1. 2H-Se2V, fixed TaSe2 cell: r2SCAN+rVV10 (remark: doubtful) density of states within about 0.2 eV of the Fermi energy 0.124 states/eV per atom, spin polarisation in the vicinity of the Fermi level 81.55 %